Crystal  Symmetry  Functional  Formation energy per atom [eV per atom]
Gd4Zn5Ge6  #36  r2SCAN meta-GGA  -0.62
Sr2PdAu3  #25  r2SCAN meta-GGA  -0.73
Ca8Pd2Au  Cm  r2SCAN meta-GGA  -0.41
Mo2TeSe3  #6  r²SCAN+rVV10  -0.57
ThBe13  #226  r2SCAN meta-GGA  -0.17
Ca2CdO2Cl2  #12  r2SCAN meta-GGA  -2.45
Ti2NbSn  #63  r2SCAN meta-GGA  -0.36
Ca2ScRh7As3  #119  r2SCAN meta-GGA  -0.79